Computed values

When monoclinic scandium aluminum nitride ScAlN2 (space group C2/m) is calculated with PET-OMat-S (machine-learned potential), the formation energy is -1.51 eV/atom. We ran HSE06 hybrid DFT on orthorhombic Ca8N2Sb2TeSe (space group Amm2) and found that its calculated smallest direct gap is 1.882 eV. We ran DFT-LDA on V5Co (space group Cmmm) and found that its density of states within about 0.2 eV of the Fermi level is 1.033 states/eV per atom. We ran PET-OMat-S (machine-learned potential) on ScIn2GaO6 (space group P-6m2) and found that its lowest optical phonon at the zone centre (negative if imaginary) is 75.94 cm⁻¹, its mean lattice thermal conductivity at 300 K is 10.13 W/(m K), its lattice thermal conductivity across the c axis at 300 K is 11.09 W/(m K), its lattice thermal conductivity along the c axis at 300 K is 8.197 W/(m K) and its mean lattice thermal conductivity at 300 K with a single isotope of each element is 10.15 W/(m K). When tetragonal Ga4NAs2Sb (space group I-4) is calculated with SevenNet-l3i5+D3(BJ) (machine-learned potential), the lowest optical phonon at the zone centre (negative if imaginary) is 68.79 cm⁻¹. When cubic Lu-Cu-Au compound Lu2CuAu (space group Fm-3m) (lattice fixed to that of Y2CuAu) is calculated with PET-OMat-S (machine-learned potential) (remark: without LO-TO splitting), the highest zone-center phonon is 101 cm-1. When EuAgSn3 (space group I4mm) is calculated with r2SCAN meta-GGA, the magnetic moment is 1.40 μB/atom. We ran TASK on AlBP2 (space group P3m1) (+1% uniaxial strain along [11-20]) and found that its calculated band gap is 1.03 eV. When orthorhombic cesium magnesium copper selenide CsMgCuSe2 (space group Cmme) is calculated with r2SCAN meta-GGA (remark: doubtful), the hole mass (harmonic mean over directions) is 1.119 m_e. We ran DFT-LDA on WAs (space group P4/nmm) and found that its volume is 15.2 Å³/atom. We ran HSE06 hybrid DFT on hexagonal Cr-Ni compound CrNi5 (space group P-62m) and found that its magnetic moment is 1.29 μB/atom. When monoclinic Si2STe2Se (space group Cm) is calculated with HSE06+D3, the highest zone-centre vibration of the computed cell is 548.8 cm⁻¹ and the energy of mixing from Si2SSe3 and Si2STe3 in the Cm structure is 6.813 meV/atom. We ran r2SCAN+rVV10 on PbO (space group I4/m) and found that its lowest optical phonon at the zone centre (negative if imaginary) is 21.12 cm⁻¹. We ran DFT (PBEsol) on cubic strontium gold bismuth antimonide Sr4Au4BiSb3 (space group P-43m) and found that its volume is 28.1 Å³/atom. We ran r2SCAN meta-GGA on orthorhombic magnesium cadmium zinc telluride Mg2CdZnTe4 (space group Amm2) and found that its lattice constant a is 4.520 Å, its lattice constant b is 9.064 Å, its lattice constant c is 12.81 Å, its density is 4.661 g/cm³ and its mean distance to the nearest neighbour is 2.731 Å. When MoPt8 (space group I4/mmm) is calculated with GFN1-xTB (tight binding), the volume is 17.6 Å³/atom.